Calculated properties

## c-Si, defect pair of a substitutional Au atom and a substitutional C atom, charge +1, Cs but nearly C3v symmetry, local vibrational mode: the highest of 2, mainly a stretch of Si-C
RPBE at r2SCAN's lattice results
harmonic frequency calculated in the 64-atom host supercell with one k-point: 689 1/cm

## α-quartz SiO2 [P3221], Ga on Si's site next to N on O's site, charge -1, C1 symmetry, local vibrational mode: the only one, mainly a stretch of Si-N, in a phonon gap
r²SCAN results
remark: its lab check passed, but had no case like this
harmonic vibrational wavenumber: 991 1/cm
harmonic vibrational frequency with the defect's ¹⁴N replaced by ¹⁵N: 970 1/cm
harmonic vibrational frequency with silicon-30 substituted for silicon-28 at a site 1.69 Å from the defect's nitrogen atom: 983 1/cm

## orthorhombic HfO2 [Pca21, #29], defect pair of an Al-on-Hf substitution and a H interstitial defect, charge -2, C1 symmetry, local vibrational mode: the 2nd highest of 3
PBEsol at r2SCAN's lattice results
harmonic frequency calculated in the 96-atom host supercell with one k-point: 1162 1/cm

## β-Si3N4(0001) with 6.0 NH2 and 6.0 NH per nm², band of the rock of NH2 bonded to Si (the higher in wavenumber of 2 such; one mode per cell) at the reacting site after the step N-H* + SiMe3(NMe2) → N-SiMe2(NMe2)* + CH4, 1.5 nm² cell
GGA-PBEsol results
remark: such values missed their lab check in r2SCAN+rVV10; the product may have lower forms
ω_harm: 877 1/cm